Calculated properties

monoclinic (P21/c) HfO2 with Ga on 9.38% of the cation sites and P on 9.38% of the cation sites (stress-free, one quasi-random Hf26Ga3P3O64 cell) was studied in r²SCAN (remark: not checked against measurements), where its shortest edge length of the pseudo-cubic unit cell equals 5.075 angstrom, its intermediate axis length of the pseudocubic unit cell equals 5.185 angstrom and its largest of the three pseudocubic cell lengths equals 5.352 angstrom.
Within r²SCAN, P21/c HfO2 with 3.12% of the cations replaced by Si and 3.12% by Sn (zero pressure, one Hf30SiSnO64 SQS) (remark: not checked against measurements) is found to have a shortest edge length of the pseudo-cubic unit cell of 5.106 angstrom, an intermediate axis length of the pseudocubic unit cell of 5.139 angstrom and a largest of the three pseudocubic cell lengths of 5.329 angstrom.
Within r²SCAN, the P21/c monoclinic phase of HfO2 with Si dopants occupying 9.38% of cation sites (zero pressure, one Hf29Si3O64 SQS) (remark: not checked against measurements; the monoclinic phase is strongly distorted) is found to have a shortest edge length of the pseudo-cubic unit cell of 5.066 angstrom, an intermediate axis length of the pseudocubic unit cell of 5.076 angstrom and a largest of the three pseudocubic cell lengths of 5.354 angstrom.
antipolar orthorhombic (Pbca) HfO2 with Sn on 3.12% of the cation sites and uncompensated vacancies on 1.56% of the O sites (stress-free, one quasi-random Hf31SnO63 cell) was studied in GGA-PBEsol (remark: not checked against measurements), where its shortest edge length of the pseudo-cubic unit cell equals 4.982 angstrom, its intermediate axis length of the pseudocubic unit cell equals 5.059 angstrom and its largest of the three pseudocubic cell lengths equals 5.226 angstrom.
the tetragonal polymorph of Hf0.5Zr0.5O2 (P42/nmc) with 3.12% of its cation sites taken by Sc and 3.12% by Ta (zero pressure, one Hf15Zr15ScTaO64 SQS) was studied in GGA-PBEsol (remark: not checked against measurements), where its shortest edge length of the pseudo-cubic unit cell equals 5.052 angstrom, its intermediate axis length of the pseudocubic unit cell equals 5.053 angstrom and its largest of the three pseudocubic cell lengths equals 5.173 angstrom.
Within r2SCAN+rVV10, tetragonal (P42/nmc) ZrO2 with Y on 6.25% of the cation sites and Ta on 6.25% of the cation sites (clamped to the polar phase's (001) plane at 0% biaxial strain, in its own lowest orientation, one quasi-random Zr28Y2Ta2O64 cell) (remark: not checked against measurements) is found to have a shortest edge length of the pseudo-cubic unit cell of 5.069 angstrom, an intermediate axis length of the pseudocubic unit cell of 5.090 angstrom and a largest of the three pseudocubic cell lengths of 5.274 angstrom.
Within GGA-PBEsol, antipolar orthorhombic (Pbca) HfO2 with Si on 12.5% of the cation sites, with the dopants clustered on neighbouring sites (fully relaxed Hf28Si4O64 supercell) (remark: not checked against measurements) is found to have a shortest edge length of the pseudo-cubic unit cell of 4.962 angstrom, an intermediate axis length of the pseudocubic unit cell of 5.011 angstrom and a largest of the three pseudocubic cell lengths of 5.175 angstrom.
Within DFT-LDA, antipolar orthorhombic (Pbca) HfO2 with La on 3.12% of the cation sites and F on 1.56% of the anion sites (stress-free, one quasi-random Hf31LaO63F cell) (remark: not checked against measurements) is found to have a shortest edge length of the pseudo-cubic unit cell of 4.974 angstrom, an intermediate axis length of the pseudocubic unit cell of 5.024 angstrom and a largest of the three pseudocubic cell lengths of 5.189 angstrom.